Calculated properties

Within r2SCAN+rVV10, tetragonal In$_2$Se$_5$ (I4/m) is found to have an electron density of states mass of 0.55 m_e, an effective density of conduction states at 300 K of 1e+19 per cm³, a distance to the next conduction band of 0.96 eV, a hole mass of 0.68 m_e, a hole density of states mass of 2.7 m_e and an effective density of valence states at 300 K of 1.1e+20 per cm³.

orthorhombic pentacopper silicide (Amm2) was studied in DFT-r2SCAN, where its states at the Fermi level equals 0.26 per eV per atom.

Within r2SCAN+rVV10, RbYPo2 (R-3m) is found to have a nearest neighbours (Y–Po) of 3.18 Å and a nearest neighbours (Rb–Po) of 3.67 Å.

Fe3CrV2(PO4)6 (P1) was studied in r2SCAN+U, where its volume equals 11.8 Å³/atom.